{"formula": "Ni9Zn2Sb", "sg": "P4/mmm", "xc": "DFT-r2SCAN", "ħω_p [eV]": 2.75, "RMS Fermi velocity [×10⁵ m/s]": 2.42, "product of resistivity and mean free path [×10⁻¹⁶ Ω m²]": 18.0, "lowest free-carrier plasma energy [eV]": 1.98, "ωp,max [eV]": 3.06, "product of resistivity and electron mean free path along the most favourable axis [×10⁻¹⁶ Ω m²]": 14.6}
{"formula": "Sr2PdAu3Al4", "sg": "P-4m2", "xc": "DFT-r2SCAN", "ħω_p [eV]": 4.72, "RMS Fermi velocity [×10⁵ m/s]": 6.34, "product of resistivity and mean free path [×10⁻¹⁶ Ω m²]": 14.6, "lowest free-carrier plasma energy [eV]": 3.57, "ωp,max [eV]": 5.20, "product of resistivity and electron mean free path along the most favourable axis [×10⁻¹⁶ Ω m²]": 11.9}
{"formula": "Ca2CuP", "sg": "Amm2", "xc": "DFT-r2SCAN", "ħω_p [eV]": 1.46, "RMS Fermi velocity [×10⁵ m/s]": 2.26, "product of resistivity and mean free path [×10⁻¹⁶ Ω m²]": 55.6, "lowest free-carrier plasma energy [eV]": 1.05, "ωp,max [eV]": 1.69, "product of resistivity and electron mean free path along the most favourable axis [×10⁻¹⁶ Ω m²]": 43.6}
{"formula": "Nb2Se3", "sg": "P3m1", "xc": "r2SCAN+rVV10", "ħω_p [eV]": 2.26, "RMS Fermi velocity [×10⁵ m/s]": 2.92, "product of resistivity and mean free path [×10⁻¹⁶ Ω m²]": 35.2, "lowest free-carrier plasma energy [eV]": 0.87, "ωp,max [eV]": 2.70, "product of resistivity and electron mean free path along the most favourable axis [×10⁻¹⁶ Ω m²]": 25.3}